compound  space group  theory  remark  calculated lowest direct bandgap [eV]
rhombohedral SnSb2S2Te2  R3m  r2SCAN+rVV10  doubtful: the gap is so narrow that the bands may be crossed or inverted  0.060